First-principles data

HfO2 in Pca21, Mg on Hf's site next to Sc on Hf's site, charge 0, spin 1/2, about C1 symmetry, nucleus: Sc with 6 O at 2.02 to 2.26 Å, part of the defect, 4.17 Å from the atom with the most spin
functional: r2SCAN on HSE06 geometries
remark: not checked against measurements; a lower, rearranged state exists; the electron may be partly the host's own; the sign means little, as η is near 1
nuclear quadrupole coupling constant of ⁴⁵Sc: -18.3 MHz

4H-carborundum, point defect Sc_Si, 4H polytype, charge 0, spin 1/2, on the quasi-cubic site of Si, about Cs symmetry, nucleus: Sc with 4 C at 2.10 to 2.16 Å, part of the defect, 2.16 Å from the atom with the most spin
functional: PBEsol on HSE06 geometries
remark: not checked against measurements
nuclear quadrupole coupling constant of ⁴⁵Sc: -8.32 MHz